Simulation summary

Task: estimate the a learned potential, on a structure that it relaxed and DFT didn't result for hexagonal W4TiC5 (#194) (partner: Ag(111)).
Answer: MLIP work of adhesion W_ad with Ag(111) (MLIP-relaxed structure, no DFT relaxation) 2.32 J/m2, MLIP wetting ratio with Ag(111) (MLIP-relaxed structure, no DFT relaxation) 0.95 and interface energy with Ag(111) from a machine-learned potential (structure relaxed with that potential, not DFT) 3.66 J/m2